r2SCAN+rVV10 predicts that SrSnBi2 (space group P4/mmm, No. 123) has a mean Bader atomic volume of strontium of 19.4 Å3, a mean Bader atomic volume of tin of 31.6 Å3 and a mean Bader atomic volume of bismuth of 35.6 Å3.